{"compound": "Ti2SiCrC4", "space_group": "No. 156", "system": "with the lattice vectors of Ti2SiMoC4", "method": "DFT-HSE06", "largest local spin magnetic moment μ_spin [Bohr magnetons]": 2.498}